Calculated properties

Q: What does r²SCAN give for CrO(SeO4) (P-1, triclinic)?
A: The electrons per atom (filled shells, Cr 3d) is 4.0, the band centre from the valence band top (filled shells, Cr 3d) is -3.53 eV, the electrons per atom (filled shells, Se 4p) is 1.4, the band centre from the valence band top (filled shells, Se 4p) is -7.31 eV, the electrons per atom (filled shells, O 2p) is 4.8 and the band centre from the valence band top (filled shells, O 2p) is -4.04 eV.